AuZn(110)/BaS(100), coincidence cell 2 by r2SCAN+rVV10 (remark: this method failed a lab check: work of separation) -> work of separation per unit area 0.876 J m⁻²
Pbam Ru5Si3(010) on I4/mmm Sr4P2O(110) by r2SCAN+rVV10 -> shortest nearest-neighbour distance across the interface 1.77 angstrom, interface dipole potential 3.06 eV
ZrS2(0001) on OsAl2(101), coincidence cell 3 by r2SCAN+rVV10 with HSE06 band edges -> valence band offset Ev(film) − Ev(substrate) -1.01 eV, conduction band offset Ec(film) − Ec(substrate) -0.369 eV
Bi2MoO6(120)/CuInS2(103) by r2SCAN+rVV10 -> work of separation per unit area 0.907 J m⁻², shortest nearest-neighbour distance across the interface 2.10 angstrom, interface dipole potential -0.955 eV
Al0.0625Ga0.9375As/Al0.625Ga0.375As0.625Sb0.375 on GaAs(001) by HSE06 with spin–orbit coupling -> conduction band offset Ec(second layer) − Ec(first layer) 0.179 eV, valence band offset Ev(first layer) − Ev(second layer) -0.257 eV, theoretical band gap of the first layer 1.37 eV, theoretical band gap of the second layer 1.30 eV
P-1 Ca2V2O7(100) on I41/a HfGeO4(001) by r2SCAN+rVV10 with HSE06 band edges -> valence band offset Ev(film) − Ev(substrate) 0.000223 eV, conduction band offset Ec(film) − Ec(substrate) -1.73 eV
1L-HfNBr/1L-In2Se3-oct by r2SCAN+rVV10 with HSE06 band edges (remark: this method failed a lab check: barrier for holes) -> valence band offset Ev(bottom layer) − Ev(top layer) 0.130 eV
R3m NiS(11-20) on Fm-3m TaN(100) by r2SCAN+rVV10 -> work of separation per unit area 1.93 J m⁻², shortest nearest-neighbour distance across the interface 1.95 angstrom
Te3SeO8(001)/RbAu(110) by r2SCAN+rVV10 -> work of separation per unit area 0.333 J m⁻², shortest nearest-neighbour distance across the interface 2.88 angstrom, interface dipole potential 0.532 eV
Ag(001) on a Ti-terminated tetragonal perovskite-structured PbTiO3(100) substrate by r2SCAN+rVV10 (remark: this method failed a lab check: a work of adhesion's change between two substrates) -> interface separation energy 0.860 J m⁻², work of adhesion Wad (at most 2γ_metal) 0.860 J m⁻², Young contact angle θY 110 deg
Cr(110) on NaTaO3(010) (orthorhombic perovskite structure) by r2SCAN+rVV10 -> equilibrium interfacial distance d0 1.44 angstrom
W3Cr/ZrO2 gate stack by DFT (r2SCAN) (remark: a learned potential made the glass) -> vacuum work function of the separated metal slab 4.27 eV, work of separation with slabs frozen at the interface geometry 3.16 J m⁻²
Fm-3m TiN(100) on F-43m LuNiSb(110) by r2SCAN+rVV10 with HSE06 band edges (remark: this method failed a lab check: a barrier's change between two metals on one substrate) -> barrier height ΦBn 0.413 eV, barrier height ΦBp -0.0687 eV
CaGa2As2(10-14) on CsS(101) by r2SCAN+rVV10 with HSE06 band edges -> valence band offset Ev(film) − Ev(substrate) 3.01 eV, conduction band offset Ec(film) − Ec(substrate) 0.705 eV
Sn(101)/Ti5Si3(10-11), coincidence cell 2 by r2SCAN+rVV10 -> work of separation per unit area 2.57 J m⁻², shortest nearest-neighbour distance across the interface 2.73 angstrom, ΔΦ (film relative to the substrate) 0.535 eV
TaSb2(20-1)/cubic CdSe(110) by r2SCAN+rVV10 with HSE06 band edges (remark: this method failed a lab check: a barrier's change between two metals on one substrate) -> barrier height ΦBn 0.0576 eV, barrier height ΦBp 1.33 eV